Simulation summary

Task: estimate the rev-vdW-DF2 result for the reaction Rh(C2H4)2Cp(g) + 5 NH3(g) → Rh(s) + 2 C2H4(g) + 5 HCN(g) + 15/2 H2(g) (remark: this method missed its lab check, putting depositions too far uphill).
Answer: electronic energy change of the reaction, ΔE 10.37 eV, ΔG_rxn (200 °C, each gas at 1 bar) 2.93 eV, ΔG_rxn (300 °C, each gas at 1 bar) 1.76 eV and ΔG_rxn (400 °C, each gas at 1 bar) 0.58 eV